| formula | space group | case | theory | result |
|---|---|---|---|---|
| trigonal C3Ta2W | P-3m1 | - | DFT-PBEsol | volume 10.7 Å³ per atom |
| tetragonal BiCdK | P4/nmm | - | SevenNet-0 (machine-learned potential) | lowest optical phonon at the zone centre (negative if imaginary) 43.61 cm⁻¹ |
| cubic NbOs2 | Fd-3m | - | SCAN | density of states within about 0.2 eV of the Fermi level 0.925 states/eV per atom |
| hexagonal C2MoSi | P6_3mc | +2% biaxial strain in the (10-10) plane | DFT-PBEsol | lattice constant c 11.34 Å; density 5.208 g/cm³; mean distance to the nearest neighbour 1.938 Å; shortest distance from Si to its first shell of neighbours 1.872 Å; longest distance from Si to its first shell of neighbours 1.983 Å; strain normal to the (10-10) plane -1.329 % |